Computed values

formula & space group & system & theory & remark & formation energy [eV atom⁻¹] & observed \\
\hline
MgTiIrZn & No. 216 & - & r2SCAN & - & -0.53 & - \\
La2Ni2Sn2SiGe & No. 38 & 1/1 superlattice & OFR2 & doubtful: it includes the strain energy of another functional's geometry & -0.76 & - \\
Ti2W4MnCo & P21/m & 2 + 2 superlattice & MACE-MPA-0 (machine-learned potential) & - & -0.08 & - \\
BaSrGaNbO6 & No. 166 & 2/2 superlattice & HSE06 & - & -2.82 & - \\
AgAuIn4 & No. 164 & 2/2 superlattice & HSE06 & - & -0.06 & - \\
Co4Al3Si & No. 123 & - & LDA & doubtful: it includes the strain energy of another functional's geometry & -0.65 & - \\
Y2CdAg & No. 225 & - & optB88-vdW & doubtful: it includes the strain energy of another functional's geometry & -0.37 & - \\
YAgSi & P63/mmc & - & PET-MAD-S 1.6 (machine-learned potential) & - & -0.61 & - \\
ScSbIn2O6 & No. 146 & 1/1 superlattice & LDA & doubtful: it includes the strain energy of another functional's geometry & -2.19 & - \\
Hg2SnGeAs4 & I-4 & - & SG4 & - & 0.05 & - \\
LuAgTe2 & No. 164 & - & LDA & doubtful: it includes the strain energy of another functional's geometry & -0.76 & - \\
MnSeS & P-3m1 & 2 + 2 superlattice & r²SCAN+rVV10 & - & -0.77 & - \\
TiAu2 & P6/mmm & - & LAK & doubtful: it includes the strain energy of another functional's geometry & -0.15 & - \\
AgCu & R-3m & - & PET-OMat-S (machine-learned potential) & - & 0.12 & - \\
Co2NiCuAl2In2 & No. 6 & 2/2 superlattice & HSE06 & doubtful & -0.23 & - \\
MgTaPtAu & No. 99 & 1/1 superlattice & MACE-MPA-0 (machine-learned potential) & - & -0.52 & - \\
WCo4Pt & No. 216 & - & r2SCAN & - & 0.00 & - \\
Zr2WGe2 & No. 127 & - & PET-MAD-S 1.6 (machine-learned potential) & - & -0.63 & - \\
LaIrAs & No. 109 & - & MS0 & - & -1.04 & - \\
La2S3 & P21/m & - & PBEsol+D3(BJ) & doubtful: it includes the strain energy of another functional's geometry & -2.28 & La2S3 (phase not stated): formation enthalpy -289 kcal/mol, or -2.51 eV/atom (298 K) \\
HfMn2AsP & No. 123 & 1/1 superlattice & vdW-DF-cx & doubtful: it includes the strain energy of another functional's geometry & -0.52 & - \\
NbSeSH & No. 156 & 3/3 superlattice & r²SCAN+D3(BJ) & - & -0.96 & - \\
PtPdNiGa & Pmmm & - & PET-OMat-S (machine-learned potential) & - & -0.41 & - \\
Ti2TaMoCu2 & No. 99 & 1/1 superlattice & PBEsol & - & -0.15 & - \\